{"formula": "SiHN(CH2CH(CH3)(O))(CH3)2 adsorbed on Ni(111)", "xc": "rev-vdW-DF2", "shortest O-Ni distance (adsorbate O, surface Ni) [Å]": 1.96, "shortest Si-Ni distance (adsorbate Si, surface Ni) [Å]": 2.16, "largest C-C bond length inside the adsorbate [Å]": 1.53, "adsorbate C–O bond length [Å]": 1.43, "longest C–N bond in the adsorbed species [Å]": 1.49, "adsorbate N–Si bond length [Å]": 2.15}